Crystal; Space group; Method; Refractive index in the long-wavelength limit; High-frequency dielectric constant ε_∞; n at 589 nm; Static electronic birefringence; Refractive-index anisotropy at 589 nm; ν_d
NaSrVF6; P312, No. 149; r2SCAN+U shifted to the HSE06 gap; 1.43; 2.05; 1.44; 0.010; 0.010; 80